Simulation summary

We ran rev-vdW-DF2 on Si(CH3)2(N(C(CH3)(NCH(CH3)2))(CH(CH3)2)) adsorbed on Co(0001) and found that its net Bader charge on the adsorbate is -0.02 e, its work function change on adsorption (one adsorbate per 1.33 nm²) is -1.50 eV and its highest harmonic wavenumber of the adsorbate is 3091 cm-1.
We ran r2SCAN on r2SCAN+rVV10 geometries on an O atom (in C6H15O3Si; bonded to C and Si; one of 2 alike) of reacted Si(OEt)4 (split into C6H15O3Si (on Hf and O) and C2H5O (on Hf)) on fluorinated monoclinic HfO2(001), with 7.6 bridging F per nm² (coverage 0.95 per nm²) (remark: one of several forms of this termination; the surface is metastable, as it has a lower form; other products may be lower) and found that its Bader charge of O (ground state) is -1.40 e, its Bader charge of O (with the core hole, counting its charge) is -0.78 e, its adsorbate's gain of Bader electrons with the core hole (which overstates the charge transfer) is 0.13 and its range of the initial-state O 1s shifts over the like atoms (highest less lowest) is 0.10 eV.
When the aqueous cleavage of the Si-O bond of Si(OSiH3)F2-OSiH3 (a cluster model of SiO2) by water (1 further explicit water, in pure water, associative path) is calculated with r2SCAN-D4/SMD//B3LYP-D4 (remark: this method missed its lab check), the Gibbs energy barrier at 25 °C (largest rise from the reactants or any minimum reached first) is 60.3 kJ/mol and the log10 of the Eyring rate per bond in s⁻¹ (25 °C, in pure water) is 2.2.
We ran LAK on r2SCAN geometries on In2O3 (Ia-3) with I on 2.08% of the O sites (9.5×10²⁰ cm⁻³) (periodic array of neutral dopants, at the undoped r2SCAN lattice, no spin-orbit coupling) (remark: not checked against measurements) and found that its Fermi level above the conduction band edge (undoped host with as many electrons in jellium) is 1.174 eV.
We ran r2SCAN on an O atom (bonded to 1 In and 2 Ga; 2.73 Å from the defect) (the lower in coupling of 2 such) at an O vacancy holding two H (charge +2; as one H on metal and a hydroxyl; the missing O was bonded to 1 In, 2 Ga and 1 Zn; nearest metals Ga at 1.8 Å, Ga at 2.3 Å, In at 2.4 Å, Zn at 2.8 Å and Ga at 3.4 Å) in amorphous InGaZnO_x (In/Ga/Zn molar ratio 2/3/1) (remark: such values missed their lab check; a learned potential made the glass) and found that its quadrupole coupling C_Q of ¹⁷O is 3.55 MHz and its field-gradient asymmetry η is 0.48.
When a C dopant on a N site adjacent to a missing Al atom in wurtzite AlN (P6₃mc) (μ_tot(q = +2) = 0 μB, μ_tot(q = +1) = 1 μB) is calculated with r2SCAN (remark: it has rearranged away from the named sites; the same atoms are lower as another defect; one charge is never the lowest (negative U); an unsure charge correction; such energies were too low in their lab check), the vertical emission energy if radiative (electron capture at charge +2) is 1.65 eV, the vertical photoionization energy (electron release from charge +1) is 3.84 eV, the vertical emission energy if radiative (hole capture at charge +1) is 1.06 eV and the vertical photoionization energy (hole release from charge +2) is 3.26 eV.
We ran r2SCAN+rVV10 on non-polar orthorhombic (Pbcn) Hf0.75Zr0.25O2 with Gd on 6.25% of the cation sites and compensating vacancies on 1.56% of the O sites (stress-free, one quasi-random Hf23Zr7Gd2O63 cell) and found that its mean Bader charge of Gd is 2.21 e, its mean Bader charge of Hf is 2.73 e, its mean Bader charge of Zr is 2.70 e and its mean Bader charge of O is -1.37 e.
We ran r2SCAN on an extra Rb atom in porous organosilicate glass (SiCOH) with two methyl groups to three Si (charge state 0, ground-state site in each structural model, averaged over models) (remark: the glass is a bond-switching model; charge or spin leaves the guest in some cells) and found that its Bader charge of Rb is 0.44 e and its net spin moment is 1 μB.
When a single Ir atom adsorbed at the B step edge (triangular microfacet) of Ag(111) is calculated with RPBE (remark: the same calculation in r2SCAN+rVV10 missed its lab check on barriers; the adatom is metastable, as it's lower once it enters or rearranges the surface; functionals disagree on its spin), the hopping barrier on the upper terrace is 0.093 eV, the hopping barrier along the step's foot is 0.473 eV, the barrier for descending the step by a hop, from its upper edge is 0.630 eV, the Ehrlich-Schwoebel barrier by a hop (descent saddle less terrace saddle) is 0.537 eV, the barrier for descending the step by exchange, from its upper edge is 0.058 eV and the Ehrlich-Schwoebel barrier by exchange (descent saddle less terrace saddle) is -0.035 eV.
When diffusion of the interstitial N along the (114)[1-10] symmetric tilt grain boundary in C11b MoSi2 is calculated with RPBE (remark: not checked against measurements), the migration barrier (along [1-10]) is 1.52 eV, the migration barrier (along [22-1]) is 1.52 eV, the migration barrier in the easiest direction minus the bulk's is 0.65 eV and the migration barrier in the easiest direction minus the bulk's, plus the segregation energy is -1.59 eV.
We ran ωB97X-D3(BJ) on the gas-phase oxidative addition NbCp(CO)3 + SiH2Cl2 → NbH(SiHCl2)Cp(CO)3 and found that its transition-state entropy at 298 K and 1 bar (relative to the separated reactants, singlet path, step 2 of 2) is -190.3 J/(mol K) and its zero-point contribution to the transition-state enthalpy (relative to the separated reactants, singlet path, step 2 of 2) is 1.0 kJ/mol.
When V_O with added S near the a-SiO₂/a-InGaZnO₄ interface (a-SiO₂ side of interface 1, d = 5.6 Å) is calculated with HSE06 (remark: one site in one model; shallow levels aren't counted; includes a wider rearrangement of the stack), the stable charge with the Fermi level at the VBM of amorphous InGaZnO4 is 2 e and the stable charge with the Fermi level at the CBM of amorphous InGaZnO4 is 0.00 e.
When Os on Mg's site in MgO (Fm-3m) (net spin 0 μB at charge 0 and 1 μB at charge -1) is calculated with DD-r2SCAN + one-dimensional multiphonon theory with HSE06 coupling (remark: such values missed their lab check badly, and real capture can be far faster), the direct multiphonon capture cross-section at 300 K (electron capture at charge 0) is 1e-15 cm².
When a freestanding NW (wire axis ∥ [110], D = 0.77 nm) of tetragonal Ru₂Al₃ (I4/mmm) (15 atoms/cell, cell formula Al₉Ru₆, 300 K, I ∥ wire axis) is calculated with r2SCAN (remark: not checked against measurements), the ballistic conductance is 4.16 G₀, the ballistic conductance per cross-sectional area is 0.692 ×10¹⁵ S/m², the ratio to the bulk's ballistic conductance per area is 1.35 and the ratio to the bulk's conductivity (at the same constant relaxation time) is 1.49.
When an O atom (bonded to 4 Zn; 2.97 Å from the defect) (the higher in coupling of 2 such) at an O vacancy with one H 2.3 Å away (charge -1; as H on metal; the missing O was bonded to 1 Ga and 3 Zn; the metals nearest to the vacant site are Zn at 1.3 Å, Ga at 1.5 Å, Zn at 2.0 Å, Zn at 2.4 Å and Zn at 3.5 Å) in amorphous GaZnO_x (Ga/Zn = 1/5) is calculated with LAK on r2SCAN geometries (remark: such values missed their lab check; a learned potential made the glass; metals trap two of the electrons, and in HSE06 such forms are almost never as stable as charge +1), the quadrupole coupling C_Q of ¹⁷O is 3.38 MHz.
When an In atom (bonded to 5 O; to 6 O without the defect; 2.77 Å from the defect) at an O vacancy (charge +2; the missing O was bonded to 1 In, 1 Ga and 1 Zn; nearest metals Ga at 2.0 Å, Zn at 2.3 Å, In at 2.8 Å, Ga at 3.1 Å and Zn at 3.1 Å) in amorphous InGaZnO_x (In/Ga/Zn molar ratio 1/4/1) is calculated with r2SCAN (remark: such values missed their lab check, which had only other elements; a learned potential made the glass; includes a lasting rearrangement of the glass), the quadrupole coupling C_Q of ¹¹⁵In is 147 MHz and the field-gradient asymmetry η is 0.47.
We ran HSE06 on r2SCAN+rVV10 geometries on La- and P-codoped o-HfO₂ (Pca2₁), La at 3.12% and P at 3.12% of the cation sublattice (stress-free, single Hf₃₀LaPO₆₄ special quasirandom structure, collective polarization reversal through the Pbcm intermediate with oxygen crossing the cation planes) (remark: not checked against measurements) and found that its switching barrier is 194.2 meV per formula unit.
When the ligand redistribution HfI₄(g) + Al(C₂H₅)₃(g) → Hf(C₂H₅)I₃(g) + Al(C₂H₅)₂I(g) is calculated with r2SCAN-D4 on a saddle from the learned potential OrbMol-v2 (remark: not checked against measurements; DFT didn't confirm this saddle), the transition-state electronic energy relative to the separated reactants (singlet path, step 2 of 2) is -46.5 kJ/mol.
We ran r2SCAN on α-Ga₂O₃ (R-3c) with Zr/(Zr+Ga) = 6.25% (2.6×10²¹ cm⁻³) (neutral dopants on a regular lattice, r2SCAN cell of the dopant-free crystal, SOC off) (remark: the same calculation in HSE06 missed its lab check) and found that its optical effective mass (undoped host with as many electrons in rigid bands) is 0.538 m_e and its unscreened plasma energy (undoped host with as many electrons in rigid bands) is 2.58 eV.
We ran RPBE//rev-vdW-DF2 on adsorbed Ir atom on the Si-terminated (011) surface of IrSi (cell axes b < a < c) carrying 10.2 preadsorbed P per nm² (1.57 nm² of surface per periodic cell) (remark: the same calculation in rev-vdW-DF2 missed its lab check on clean surfaces; the surface itself rearranges; the layer rearranges into a higher form than its reference, and a lower one may exist; an adsorbed state may be short-lived) and found that its formation energy (against Ir(s)) is 0.42 eV and its change in adsorption energy from the clean surface (positive if weaker) is -0.66 eV.
When an O atom (neighbours Zn at 1.81 Å (which has 4 O), Zn at 1.84 Å (4 O), Zn at 1.91 Å (5 O)) in amorphous GaZnO_x (Ga/Zn = 2/1) (pristine structure from quench run 2, 1 eV line broadening, absolute energy scale set by the measured peak of ZnO) is calculated with r2SCAN with a full core hole (remark: not checked against measurements; a learned potential made the glass), the peak cross-section of the O K-edge absorption (1st of 4 peaks) is 0.76 Mb, the peak cross-section of the O K-edge absorption (2nd of 4 peaks) is 0.72 Mb, the peak cross-section of the O K-edge absorption (3rd of 4 peaks) is 0.67 Mb and the peak cross-section of the O K-edge absorption (4th of 4 peaks) is 0.60 Mb.
We ran optB86b-vdW on a bilayer of MoSiGeN4 (N-Ge-N-Mo-N-Si-N from the bottom) on WSi2N4 in AbBcBbA AcCbCcA stacking (sites lettered from the bottom, anions in capitals, strained to a common lattice) (remark: not checked against measurements) and found that its energy relative to AbBcBbA BaAcAaB stacking is 74.90 meV per unit cell, its interlayer spacing between the facing atomic planes is 3.404 Å and its electrostatic potential step (vacuum above minus below) is 549.7 mV.
We ran r2SCAN+rVV10 on the short-circuited VN(111)/wz-Ga₀.₆₇Sc₀.₃₃N(0001)/VN(111) heterostructure with each electrode terminated by its N plane (VN in the rock-salt structure constrained to the film's in-plane cell, ordered alloy 8 cationic layers thick with minority cations along zigzag chains, one domain, sharp interfaces, polarization directed away from the electrode next to the first layer) (remark: not checked against measurements; an electrode reconstructed) and found that its mean cation Bader charge in cation plane 1 is 1.70 e, its mean cation Bader charge in cation plane 2 is 1.71 e, its mean cation Bader charge in cation plane 3 is 1.70 e, its mean cation Bader charge in cation plane 4 is 1.70 e, its mean cation Bader charge in cation plane 5 is 1.69 e and its mean cation Bader charge in cation plane 6 is 1.70 e.
When the F-43m ZnTe host with iodine incorporated at 3.12% of the tellurium lattice positions (5.6×10²⁰ cm⁻³) (periodically arranged neutral impurities, cell dimensions from r2SCAN+rVV10 for the undoped crystal, no spin-orbit interaction) is calculated with TASK on r2SCAN geometries (remark: the same calculation in HSE06 missed its lab check; the sampled k-points may miss some valleys), the rise of the absorption edge (undoped host with as many electrons in jellium) is 0.506 eV, the optical effective mass (undoped host with as many electrons in jellium) is 0.269 m_e and the unscreened plasma energy (undoped host with as many electrons in jellium) is 1.69 eV.
We ran HSE06-D3(BJ) on r2SCAN+rVV10 geometries on a bilayer of GaSe-type In2SSe (S-In-In-Se from the bottom) on InSe sliding from AbbA BaaB to AbbA CbbC stacking (sites labeled bottom to top, uppercase for anions and lowercase for cations, strained to the same lattice parameter) (remark: not checked against measurements) and found that its change in the electrostatic potential step (vacuum above minus below) is 28.6 mV and its switchable 2D polarization (half the magnitude of the change in the vertical dipole per area) is 0.127 pC/m.
When an Ir dopant on a Ti site in tetragonal SrTiO₃ (I4/mcm) (charge 0, spin 1/2, about C1 symmetry, nucleus: Ir with 6 O at 1.95 to 2.01 Å, part of the defect and with the most spin) is calculated with HSE06 (remark: transition-metal guests' couplings missed their lab check; much of the isotropic part may be the PAW potential's error; the PAW potential made test molecules' isotropic parts too large; some of the distortion may be the host's own; the orbital term is left out, and may be large; the isotropic part lacks core polarization; in a test radical the isotropic part was over 25% off the all-electron value), the principal ¹⁹³Ir hyperfine value (smallest in size) is -59.2 MHz, the principal ¹⁹³Ir hyperfine value (middle in size) is -59.4 MHz and the principal ¹⁹³Ir hyperfine value (largest in size) is -125 MHz.
We ran HSE06 on a N dopant on an O site in α-Al₂O₃ (μ_tot(q = +3) = 0 μB, μ_tot(q = +2) = 1 μB) (remark: it has rearranged away from the named sites) and found that its transition level above valence band (+3/+2) is 0.99 eV and its transition level below conduction band (+3/+2) is 7.12 eV.
When splitting of chemisorbed SiF₂I into adsorbed SiFI and a fluorine adatom on Si-terminated Mo₅Si₃(110) is calculated with RPBE//rev-vdW-DF2 (remark: not checked against measurements), the reaction energy (each species adsorbed separately) is -0.06 eV.
When Si₂H₆(ads) on Si-precovered Ru(101̄5) with an Si areal density of 5.9 × 10^14 cm⁻² (1.35 nm² of surface per periodic cell) is calculated with r2SCAN+rVV10//rev-vdW-DF2 (remark: the same calculation in rev-vdW-DF2 missed its lab check on clean surfaces; an adsorbate has partly split; an adsorbed state may be short-lived; it may split as it lands), the adsorption energy (negative if bound) is -3.82 eV.
We ran LAK on r2SCAN geometries on an O atom (bonded to 3 In and 1 Zn; 3.25 Å from the defect) at interstitial H (charge -1; as H on metal; nearest metals Ga at 1.6 Å, In at 2.1 Å, In at 2.9 Å, Zn at 3.4 Å and Ga at 3.7 Å) in amorphous InGaZnO_x (In/Ga/Zn molar ratio 2/1/3) (remark: such values missed their lab check; a learned potential made the glass; usually not the lowest form at this charge; includes a lasting rearrangement of the glass; the sign means little, as η is near 1) and found that its quadrupole coupling C_Q of ¹⁷O is 3.79 MHz.
We ran HSE06 on a Zn atom (bonded to 4 O at 1.89 to 2.10 Å; 1.3 Å from the defect's centre; 2.1 Å into the amorphous InGa3Zn2O8 from the interface) at a Ga vacancy with added H (charge -2; 1.6 Å into the amorphous InGa3Zn2O8 from the interface) in a stack of amorphous Al2O3 on amorphous InGa3Zn2O8 (remark: one small model of the interface; includes a wider rearrangement of the stack; atoms move off their sites) and found that its intrinsic-atomic-orbital (IAO) charge of Zn (ground state) is 1.53 e.
We ran HSE06 on a Mn dopant on a Zr site in baddeleyite (ZrO₂) (charge +1, spin 2, about C1 symmetry, nucleus: Zr with 7 O at 2.04 to 2.28 Å, 3.14 Å from the atom with the most spin) (remark: not checked against measurements) and found that its quadrupole coupling eQVzz/h of ⁹¹Zr is -21.8 MHz and its field-gradient asymmetry η is 0.23.